Calculated properties

When the (312) twin boundary in C11b MoSi2 is calculated with r²SCAN, the largest interstitial void radius, measured to the nearest nucleus is 2.19 Å. When the Σ35 (513)[11-2] symmetric tilt grain boundary in L12 Al3Sc is calculated with r²SCAN, the largest interstitial void radius, measured to the nearest nucleus is 2.30 Å. We ran r²SCAN on the Σ59 (3 3 10)[1-10] symmetric tilt grain boundary in bcc Nb (remark: may depend on the cell's size) and found that its largest interstitial void radius, measured to the nearest nucleus is 2.07 Å. We ran r²SCAN on Σ5 (210)[001] STGB in fcc Au and found that its largest interstitial void radius, measured to the nearest nucleus is 2.23 Å. We ran r²SCAN on the Σ25 (430)[001] symmetric tilt grain boundary in CsCl-type RhAl (remark: may depend on the cell's size) and found that its largest interstitial void radius, measured to the nearest nucleus is 2.21 Å. When the Σ59 (3 3 10)[1-10] symmetric tilt grain boundary in bcc Mo is calculated with r²SCAN, the largest interstitial void radius, measured to the nearest nucleus is 2.23 Å. When the Σ53 (6-41)[11-2] symmetric tilt grain boundary in fcc Al is calculated with r²SCAN, the largest interstitial void radius, measured to the nearest nucleus is 2.14 Å. We ran r²SCAN on the (30-37)[1-210] symmetric tilt grain boundary in hcp Ru and found that its largest interstitial void radius, measured to the nearest nucleus is 2.11 Å. We ran r²SCAN on [1-210]-tilt (30-34) symmetric grain boundary in hexagonal close-packed titanium (remark: r2SCAN puts another bulk phase lower) and found that its largest interstitial void radius, measured to the nearest nucleus is 2.06 Å. When the Σ49 (9-14)[11-2] symmetric tilt grain boundary in bcc Ta is calculated with r²SCAN (remark: may depend on the cell's size), the largest interstitial void radius, measured to the nearest nucleus is 2.12 Å. When the asymmetric 44.4° grain boundary (1 -11 5)/(-1 -1 1) (Σ21) in fcc Ir is calculated with r²SCAN, the largest interstitial void radius (void center to nearest nucleus) is 2.21 Å. We ran r²SCAN on OsAl (CsCl type) (1 1 1) APB, Os-rich, displacement vector 1/2[1 -1 1] and found that its largest interstitial void radius (void center to nearest nucleus) is 1.74 Å. When the Σ3 (110)/(114)[1-10] asymmetric tilt grain boundary in fluorite CoSi2 is calculated with r²SCAN (remark: may include another fault beside the boundary; a lower structure may exist; may depend on the cell's size), the largest interstitial void radius, measured to the nearest nucleus is 2.34 Å. We ran r²SCAN on the Σ3(441)/(225)[1-10] asymmetric tilt GB in diamond cubic Si and found that its largest interstitial void radius, measured to the nearest nucleus is 2.61 Å.